Computed values

Compound	Symmetry	Functional	Magnetic moment [μB/atom]
Ag5AlS4	Cc	r2SCAN+rVV10	0.00